First-principles data

compound, space group, system, theory, remark, result
KLaZr2O6, "P4/mmm, #123", -, GGA-PBE, doubtful, directionally averaged hole effective mass (harmonic mean) 1.601 m0
Ag2TaNbO6, R3, -, GGA-PBEsol, -, directionally averaged hole effective mass (harmonic mean) 1.645 m0
SnSi7C8, "Cm, #8", "under uniaxial strain of -4.5% in the [001] direction, other dimensions fixed", GFN1-xTB (tight binding), -, directionally averaged hole effective mass (harmonic mean) 1.268 m0
Ga3P2N, "Cmc2_1, #36", uniaxial strain ∥ [001]: +1.6%, vdW-DF-cx, -, directionally averaged hole effective mass (harmonic mean) 0.284 m0; E_strain 2.746 meV/atom; uniaxial stress (tension positive) 3.131 GPa
antifluorite potassium telluride, -, -, WC, doubtful, directionally averaged hole effective mass (harmonic mean) 8.014 m0
Mo2S3Se, "P3m1, #156", "under uniaxial strain of -3% in the [0001] direction, other dimensions fixed", GLLB-SC, -, directionally averaged hole effective mass (harmonic mean) 0.659 m0
TaVO5, "Pnma, #62", -, GGA-PBEsol, doubtful, directionally averaged hole effective mass (harmonic mean) 1.983 m0
Mo2Se3Te, "P3m1, #156", -, PBE+D3(BJ), -, directionally averaged hole effective mass (harmonic mean) 1.329 m0
Mg3H4O5, "P-3m1, #164", uniaxial strain ∥ [1-100]: +1%, PBEsol+D3, -, directionally averaged hole effective mass (harmonic mean) 1.323 m0
Zn4HfSnO8, "P2/m, #10", -, SCAN, -, directionally averaged hole effective mass (harmonic mean) 1.080 m0
InPS2Te2, "C2, #5", -2% (001) biaxial strain, r2SCAN+D3(BJ), doubtful, directionally averaged hole effective mass (harmonic mean) 0.691 m0
SrCaHf2O6, "P4/mmm, #123", -, GGA-PBE, doubtful, directionally averaged hole effective mass (harmonic mean) 1.287 m0
cubic calcium zirconate, -, -, GGA-PBE, doubtful, directionally averaged hole effective mass (harmonic mean) 1.306 m0
Mg4SnSe4Te, "R3m, #160", -, GGA-PBE, -, directionally averaged hole effective mass (harmonic mean) 0.597 m0
WMoTeSe3, P1, "+2% uniaxial strain along [001], other dimensions held", optB88-vdW, -, directionally averaged hole effective mass (harmonic mean) 1.007 m0
Mg2CdZn3Se6, "P3m1, #156", "+1% (11-20) biaxial strain, out-of-plane dimension fixed", WC, -, directionally averaged hole effective mass (harmonic mean) 0.400 m0; E_strain 2.007 meV/atom; mean in-plane stress (negative in compression) 1.236 GPa
ScYAl2O6, "Fm-3m, #225", -, PW91, -, directionally averaged hole effective mass (harmonic mean) 0.683 m0
Zr3Ge3N8, "R3, #146", -, GGA-PBEsol, doubtful, directionally averaged hole effective mass (harmonic mean) 1.874 m0
cubic double perovskite Ba2BiTaO6, -, uniaxial strain ∥ [001]: -1.5%, GGA-PBEsol, -, directionally averaged hole effective mass (harmonic mean) 0.356 m0
WMoO6, "P4/n, #85", -, TPSS, -, directionally averaged hole effective mass (harmonic mean) 2.620 m0
cubic lanthanum aluminate, -, uniaxial strain ∥ [110]: -1.5%, GGA-PBE, doubtful, directionally averaged hole effective mass (harmonic mean) 0.922 m0
tetragonal lanthanum oxychloride, -, -, LAK, doubtful, directionally averaged hole effective mass (harmonic mean) 1.835 m0
Ga6Se5S, -, 2D form, GGA-PBE, doubtful, directionally averaged hole effective mass (harmonic mean) 2.867 m0
InAlN2, "P3m1, #156", -0.5% (0001) biaxial strain, RPBE+D3, -, directionally averaged hole effective mass (harmonic mean) 0.440 m0
B1 rubidium fluoride, -, -3% (110) biaxial strain, GGA-PBE, doubtful, directionally averaged hole effective mass (harmonic mean) 2.796 m0
indium(I) iodide, -, "2D form, under an in-plane biaxial strain of +0.8%", GGA-PBEsol, -, directionally averaged hole effective mass (harmonic mean) 0.241 m0; E_strain 0.278 meV/atom; mean normal membrane stress (tension positive) 0.222 N/m
Mo4S3Se2Te3, "Pm, #6", +2% (001) biaxial strain, LDA, -, directionally averaged hole effective mass (harmonic mean) 0.970 m0
ZrTi3O8, "C222, #21", -, GGA-PBE, doubtful, directionally averaged hole effective mass (harmonic mean) 2.616 m0
HfGeSi2O8, "Immm, #71", lattice parameters set to HfSnSi2O8 values, r²SCAN, -, directionally averaged hole effective mass (harmonic mean) 1.596 m0
Sc3GaAl2N6, Amm2, -, GGA-PBEsol, -, directionally averaged hole effective mass (harmonic mean) 0.408 m0
SnHfO3, "R-3, #148", -, LDA, -, directionally averaged hole effective mass (harmonic mean) 0.573 m0
sinoite (disilicon dinitride oxide), -, -1.6% (001) biaxial strain, PBEsol+D3(BJ), doubtful, directionally averaged hole effective mass (harmonic mean) 1.839 m0